| Compound | Symmetry | Case | Theory | Result |
|---|---|---|---|---|
| KMn2HTe2 | Pmmn | - | r²SCAN+rVV10 | net magnetic moment 0.00 μB/atom |
| trigonal TmY₂O₃BrCl₂ | P3̄m1 | - | r²SCAN+D4 | volume 19.6 Å³/atom |
| monoclinic Er₂O₂(SO₄) | C2/c | (110) surface plane | r²SCAN | surface energy 0.94 J/m2 |
| orthorhombic ScZr₅CuTe₂ | Amm2 | - | r²SCAN+rVV10 | volume 21.4 Å³/atom |
| orthorhombic TlGaAl₂As₄ | Pmn2₁ | - | r²SCAN+rVV10 | formation energy -0.38 eV/atom |
| hexagonal NaBeP | P6̄m2 | temperature: 300 | Boltzmann equation in PET-MAD, on a structure that the potential relaxed and DFT didn't | mean lattice thermal conductivity at 300 K by the Boltzmann equation in a learned potential 18.19 W/(m K); lattice thermal conductivity in its best direction at 300 K by the Boltzmann equation in a learned potential 24.09 W/(m K); lattice thermal conductivity in its worst direction at 300 K by the Boltzmann equation in a learned potential 6.40 W/(m K); ratio of the best direction's lattice thermal conductivity to the worst's at 300 K by the Boltzmann equation in a learned potential 3.76; mean lattice thermal conductivity with one isotope of each element at 300 K by the Boltzmann equation in a learned potential 18.19 W/(m K); mean width of the phonons, as a share of their frequency, at 300 K by the Boltzmann equation in a learned potential 0.90 % |
| SrGeO3 | Pm-3m | - | HSE06 with spin-orbit coupling where it matters, over all directions | mean electron effective mass 0.21 m_e |
| tetragonal ordered Mg₀.₅Zn₀.₅Te | I4̄2d | - | r²SCAN with the gap of HSE06, with independent particles | highest principal refractive index at 633 nm 2.66 |
| trigonal BaBiAu₂Te₂ | P3̄m1 | - | optB86b-vdW | formation energy -0.56 eV/atom |
| hexagonal BiTa₇O₁₉ | P6̄c2 | (0001) surface plane | r²SCAN | surface energy 1.56 J/m2 |
| tetragonal ZrNb₃O | P4/nmm | - | r²SCAN | density 8.13 g/cm³; energy above competing phases 82 meV/atom; cohesive energy 6.65 eV/atom; states at Fermi level 0.90 per eV per atom |
| orthorhombic NaCaGa₃P₄ | Pmm2 | - | r²SCAN | density 3.55 g/cm³; energy above competing phases 93 meV/atom; cohesive energy 3.42 eV/atom; states at Fermi level 0.04 per eV per atom |